Computed values

Calculations on C$_{14}$H$_{13}$AgBF$_{4}$N$_{5}$ [P$\bar{1}$, No. 2] with r2SCAN+rVV10 yield an effective hole mass for density of states calculations of 10 m_e, an effective valence band density of states (300 K) of 8e+20 cm⁻³ and an energy offset between the first and second valence bands of 0.24 eV.